Simulation summary

At the DFT (PBEsol) level, a slab cut parallel to the (112̄0) plane of PdTe (around 10 Å in thickness) shows an a of 5.612 angstrom, a lattice parameter b of 7.202 angstrom, a mean nearest-neighbour distance of 2.686 angstrom and a distance between the outermost atomic planes of 8.258 angstrom.
According to CAM-B3LYP, Al2Te3 (R-3) has a theoretical energy gap of 2.71 eV. In the lab, Al2Te3 (phase not stated) shows a band gap of 2.4 eV.
At the r2SCAN meta-GGA level, a neutral Ge vacancy in Cu2HgGeSe2Te2 (Fmm2) (32-atom cell) shows an average DOS within approximately ±0.4 eV of the Fermi level of 0.462 states/eV per atom.
At the PET-OMAD-S (machine-learned potential) level, the (110) surface of Ca3AgIn2 (P4/mmm) (5.2 Å film) shows a surface energy γ of 0.53 J m⁻².